* AlN(101̄0) with 1 ML of NH₂ on Al and 1 ML of H on N (1 ML = one per top-layer atom of that element), Hf atom (bonded to 4 N, and to N of the surface) of intact adsorbed Hf(NMe2)4, adsorbed at a surface density of 1.08 × 10¹⁴ per cm²: r2SCAN+rVV10 shortest Hf–N bond length 2.04 angstrom, longest Hf–N bond length 2.08 angstrom, bond length between adsorbate Hf and surface N 2.64 angstrom, perpendicular height above the outermost heavy atom of the adsorbate-free substrate 2.7 angstrom